{"formula": "trigonal Fr2LiMnH6", "sg": "P-3m1, #164", "xc": "r2SCAN", "electron mass (in the ab plane) [m_e]": 2.0, "electron mass (along c) [m_e]": 1.3}
{"formula": "triclinic C10H15Cl2N3Zn", "sg": "P-1, #2", "xc": "r2SCAN+rVV10", "electron mass (at 23° from [111]) [m_e]": 3.8, "electron mass (at 10° from [1−1−1]) [m_e]": 6.9, "electron mass (at 17° from [1−11]) [m_e]": 20}